First-principles data

crystal & theory & remark & bond dissociation energy at 0 K [eV] \\
\hline
dissociation of GaH$_2$(OH$_2$) into GaH(OH$_2$) and H in the gas phase & B2GP-PLYP-D3(BJ)//ωB97X-D3(BJ) & not checked against measurements & 1.75 \\